Pd4BiSb12 in Im-3, temperature: 30; PET-MAD, anharmonic (SCPH), on a structure that the potential relaxed and DFT didn't; static ω_min in the supercell (SCPH, ML potential, T = 30 K): -7 cm-1; static-limit frequency of the lowest-lying mode that doubles the unit cell, from SCPH at 30 K with a machine-learned force field: -7 cm-1; static frequency of the lowest Γ-point optical phonon at 30 K from SCPH with a machine-learned potential: 20 cm-1; SCPH anharmonicity parameter σ at T = 30 K with quantum nuclear motion, using a machine-learning interatomic potential: 0.17; volume at 30 K from SCPH with a machine-learned potential: 25.68 Å³ per atom; vibrational free energy at 30 K from SCPH with a machine-learned potential: 18.0 meV per atom